tetragonal Bi₂O₂PbSr₇ [I4/mmm] by r2SCAN+rVV10 → average volume per atom 29.5 A^3/atom
tetragonal CrIr₂V [P4/mmm], (101) surface plane by r2SCAN meta-GGA → E_vac − E_F 4.27 eV
hexagonal InGaO3 [P63/mmc], neutral O vacancy, O-rich by r2SCAN+rVV10 → defect formation energy 4.78 eV
monoclinic Co₂Nb₄Te₁₃ [C2/m] by r2SCAN+rVV10 → density ρ 6.87 g/cm3, formation energy ΔE_cp relative to the most competing phases 57 meV/atom, cohesion energy 4.02 eV per atom, DOS at the Fermi level 0.08 per eV per atom
tetragonal AsCuSiZr [P4/nmm] by r2SCAN+rVV10 → net magnetic moment μ 0.00 μB per atom
ilmenite sodium niobate, (0001) surface plane by DFT-LDA → specific surface energy 0.48 J m-2
orthorhombic MnNi₅ [Cmmm] by revTPSS → average volume per atom 10.7 A^3/atom
cubic BeCd₃Te₄ [P-43m] by HSE06 hybrid DFT → net magnetic moment μ 0.00 μB per atom
RhPdB [Pmmn] by r2SCAN+rVV10 → calculated VBM–CBM gap 0.00 eV
TiAg3 [Pmmn] by r2SCAN meta-GGA → bulk elastic modulus 107 GPa
PdBe3 [I4/mmm] by r2SCAN meta-GGA → average volume per atom 9.8 A^3/atom
rhombohedral Pt₄Zr₃ [R-3], (11-20) surface plane by r2SCAN meta-GGA → specific surface energy 1.65 J m-2
tetragonal Al₁₁La [I4₁/amd], (321) surface plane by r2SCAN meta-GGA → specific surface energy 0.93 J m-2
orthorhombic IrNZr₃ [Cmcm], (011) surface plane by r2SCAN meta-GGA → specific surface energy 1.99 J m-2
tetragonal Ba₇O₃₂TiW₈ [I-4] by B3LYP (remark: the magnetic order is undecided) → net magnetic moment μ 0.04 μB per atom
tetragonal BrCa₂NiO₃ [P4/nmm] by r2SCAN+U+rVV10 → formation enthalpy -2.25 eV per atom
cubic Bi₂Ir₂O₇ (bismuth iridate) [Fd-3m], (100) surface plane by r2SCAN meta-GGA → specific surface energy 1.31 J m-2
L12 lanthanum tristannide [Pm-3m], (211) surface plane by r2SCAN meta-GGA → specific surface energy 0.63 J m-2
cubic PmSe [Fm-3m] by r2SCAN meta-GGA → density ρ 7.16 g/cm3, formation energy ΔE_cp relative to the most competing phases -66 meV/atom, DOS at the Fermi level 0.49 per eV per atom
rhombohedral CdGa₄P₄S [R3m], Ru_{Cd} defect by the study of a defect in HSE06 (with r2SCAN's lattice and size correction) → donor level below the CBM (HSE06) 1.74 eV, HSE06 acceptor ionisation energy of the defect, measured from the top of the valence band 1.13 eV, ionisation energy of the defect's deepest level with respect to the nearer band edge (HSE06) 1.13 eV
monoclinic Ag₂GeHgSSe₃ [Cm], Pd_{Ag} defect by r2SCAN+rVV10, against HSE06's band edges → deepest defect energy level (above the VBM or below the CBM, whichever is closer) 0.28 eV, donor transition level below the conduction band minimum 0.55 eV, classical energy barrier to non-radiative capture at the defect 0.25 eV, acceptor PL peak energy 0.40 eV
orthorhombic As₂InK₂Li [Cmce] by r2SCAN+rVV10 → density ρ 3.67 g/cm3, formation energy ΔE_cp relative to the most competing phases -80 meV/atom, cohesion energy 2.77 eV per atom
Cu16Si8TeSe16S7 [Pm] by r2SCANh → calculated VBM–CBM gap 1.76 eV
monoclinic B₄C (boron carbide) [Cm], Mnᵢ defect by the study of a defect (r2SCAN, against HSE06's band edges) → mid-gap defect formation energy in the most favourable chemical-potential limit 4.92 eV, midgap interstitial formation energy E_form relative to the elemental phase 4.14 eV
orthorhombic BaNiO₅Y₂ [Immm] by r2SCAN+U → elongation ratio of the Wulff shape 1.07, flatness of the minimum-surface-energy crystal shape 1.084, ⟨γ⟩_Wulff 1.13 J m-2, 5 nm particle formation energy -3.003 eV per atom, degree of sphericity of the equilibrium crystal habit 0.93
orthorhombic SSe₂Sm₂ [Pnma] by r2SCAN+rVV10 (remark: 4f levels left out) → calculated VBM–CBM gap 0.69 eV
spinel MgTe₄Y₂ by r2SCAN+rVV10 → formation enthalpy -1.49 eV per atom
CaMgSi [Pnma] by DFT (PBEsol) → net magnetic moment μ 0.00 μB per atom
Pd4SiAs [Pnma] by r2SCAN meta-GGA → bulk elastic modulus 162 GPa
tetragonal CuGe₂Hf [P4/nmm] by r2SCAN meta-GGA → formation enthalpy -0.43 eV per atom
triclinic Ag₁₅Ga₁₆RbS₈Se₂₄ [P1] by HSE06 hybrid DFT → formation enthalpy -0.61 eV per atom
FeB-type TiSi [Pnma], interstitial Mg by r2SCAN meta-GGA → binding energy E_b of one inserted Mg atom -5.71 eV, voltage for inserting one magnesium atom -2.85 V, V(host + one Mg atom) − V(host) 20.2 Å^3, net spin moment change of the simulation cell after inserting one magnesium atom 0.00 Bohr magnetons